Computed values

formula	symmetry	case	method	remark	net μ_spin per cell [μB]	largest local magnetic moment (spin contribution) [μB]
ordered AgGaS1.5Te0.5	#5	substitutional arsenic impurity at the sulfur site (AsS) (site 1 of 2), 1 of 12 replaced	r²SCAN	doubtful	0.332	0.086
wurtzite-stannite Cu2CdGeS4	Pmn21	Br substituting for S (site 2 of 3), 1 in 16	r2SCAN+D3(BJ)-ATM	-	1	0.206
MgHOF	Pnma	N substituting for O, 1 in 8	LAK	-	1	0.603
Mg6CrS8	Fm-3m	neutral O interstitial, 30-atom cell	HISS	-	4.001	3.026